crystal; space group; system; functional; remark; result
rhombohedral Na3LaCl6; R-3; -; PBEsol; -; "orientationally averaged effective hole mass (harmonic average) 3.321 m_e; Hill-averaged shear modulus GH 8.33 GPa; VRH Young's modulus 21.92 GPa; elastic stiffness c11 26.33 GPa; elastic stiffness c12 12.78 GPa"
triclinic Zn4As5P3; P1; -; PBEsol; -; "orientationally averaged effective hole mass (harmonic average) 0.612 m_e; median optical transition energy 3.780 eV; ZnP2–ZnAs2 mixing energy (Pna21 endmembers as reference) 18.56 meV per atom"
hexagonal Na2SeS; P63mc; -; r2SCAN; -; "orientationally averaged effective hole mass (harmonic average) 0.840 m_e; NaSe–NaS mixing energy (P63/mmc endmembers as reference) 10.36 meV per atom"
trigonal Y2CI2; P-3m1; 2D sheet, 2-layer-thick film; rVV10; -; orientationally averaged effective hole mass (harmonic average) 0.361 m_e
Cd4HgSe5; R3m; -; MGGAC; -; orientationally averaged effective hole mass (harmonic average) 0.331 m_e
Al6As5N; P31m; -; HSE06; -; "orientationally averaged effective hole mass (harmonic average) 0.325 m_e; median optical transition energy 5.254 eV"
orthorhombic Sn3ZnO4; Amm2; 2D sheet, 1-layer; rVV10; -; orientationally averaged effective hole mass (harmonic average) 4.421 m_e
triclinic Sr8SiGe3O16; P1; -; r2SCAN; doubtful; orientationally averaged effective hole mass (harmonic average) 8.444 m_e
Au2ZnSiSe4; Pmn21; -; r2SCAN; doubtful; orientationally averaged effective hole mass (harmonic average) 0.658 m_e
monoclinic In3GaSe3S; Pm; -; r²SCAN+D4; -; orientationally averaged effective hole mass (harmonic average) 0.296 m_e
orthorhombic BiAsS3; Pnma; -; LDA; doubtful; orientationally averaged effective hole mass (harmonic average) 0.399 m_e
tetragonal Tl2PtCl4Br2; I4/mmm; -; r2SCAN; -; orientationally averaged effective hole mass (harmonic average) 1.141 m_e
rhombohedral Li2PbMnCl6; R-3; -; r2SCAN; -; "orientationally averaged effective hole mass (harmonic average) 0.966 m_e; Hill-averaged shear modulus GH 12.99 GPa; VRH Young's modulus 34.00 GPa; elastic stiffness c11 48.51 GPa; elastic stiffness c12 17.67 GPa; elastic stiffness c13 20.97 GPa"
monoclinic Ba4N2BrI; C2/m; -; PBEsol; doubtful: it relaxed to a cell whose proportions differ from the given one's by over 8%; orientationally averaged effective hole mass (harmonic average) 1.355 m_e
monoclinic CuGeO3; C2/m; -; EV93; "not the ground state; doubtful"; orientationally averaged effective hole mass (harmonic average) 2.346 m_e
trigonal TlCdSbCl6; P312; -; PBEsol; -; "orientationally averaged effective hole mass (harmonic average) 1.714 m_e; Hill-averaged shear modulus GH 5.75 GPa; VRH Young's modulus 15.59 GPa; elastic stiffness c11 32.82 GPa; elastic stiffness c12 20.85 GPa"